DFT results

- Sr2ZnCoO2Se2 in P3m1: r²SCAN electron density of states mass 5.7 m_e, effective density of conduction states at 300 K 3.4e+20 per cm³, distance to the next conduction band of its spin 0.24 eV, hole mass 6.2 m_e, hole density of states mass 9.1 m_e, effective density of valence states at 300 K 6.9e+20 per cm³
- SrSc2Te4 in Pnma: r²SCAN+rVV10 electron density of states mass 0.73 m_e, effective density of conduction states at 300 K 1.6e+19 per cm³, distance to the next conduction band 0.13 eV, hole mass 0.45 m_e, hole density of states mass 0.68 m_e, effective density of valence states at 300 K 1.4e+19 per cm³
- C10H12O3 in P-1: r²SCAN+rVV10 electron density of states mass 2.7 m_e, effective density of conduction states at 300 K 1.1e+20 per cm³, distance to the next conduction band 0.32 eV, hole mass 7.2 m_e, hole density of states mass 6.2 m_e, effective density of valence states at 300 K 3.9e+20 per cm³
- GeTe2 (germanium ditelluride) in Fdd2: r²SCAN+rVV10 electron density of states mass 1.5 m_e, effective density of conduction states at 300 K 4.4e+19 per cm³, distance to the next conduction band 0.40 eV, hole mass 2.6 m_e, hole density of states mass 3.9 m_e, effective density of valence states at 300 K 1.9e+20 per cm³